| compound | space group | case | method | enthalpy of solution of La substituting for Sc [eV] | ΔH_sol(La on Sc site) at saturation [eV] | change in supercell volume on replacing one scandium atom with lanthanum [Å3] |
|---|---|---|---|---|---|---|
| TiScN2 | R-3m | dilute-limit La incorporation | DFT-r2SCAN | 0.61 | 2.65 | 13.5 |